DFT results

orthorhombic ruthenium diboride, -2.4% strain along the [100] axis, no transverse cell relaxation / DFT-PBEsol / electronic DOS in a window of about ±0.2 eV centered on the Fermi energy: 0.197 states/eV per atom / E_strain: 7.880 meV/atom / σ_uniaxial (tensile > 0): -12.49 GPa
SnGe3Se4 in Pm / rev-vdW-DF2 / formation energy from the elements: -0.30 eV/atom
CaF2 in Pmc21 / PBE+D4 / ΔE vs. fluorite phase: 207.9 meV/atom
S1 Sb2 Te2 in Cm / rev-vdW-DF2 / formation energy from the elements: -0.14 eV/atom